- Pt2Cu3Al5 (P4/mmm), +0.75% biaxial strain in the (001) plane: PBE cell parameter a 3.167 Å, lattice constant c 14.04 Å, crystallographic density Dx 8.438 g cm⁻³, mean nearest-neighbor separation 2.628 Å, min. Pt–1NN distance 2.642 Å, longest Pt–X distance (X = first-shell neighbor) 3.167 Å